MgYHgTl(110) surface [F-43m], 12.7 Å film / DFT (PBEsol) / vacuum work function: 3.92 eV
BaRh2Sn [P63/mmc], (10-10) surface, 11.8 Å film / DFT (r2SCAN) / vacuum work function: 3.08 eV